r2SCAN gives Ag6MnF12(21-31) surface (space group R-3) a surface energy of 0.31 J m⁻².
r2SCAN predicts that Mn2Pt5Ga(110) surface (space group Cmmm) has a surface energy of 1.87 J m⁻².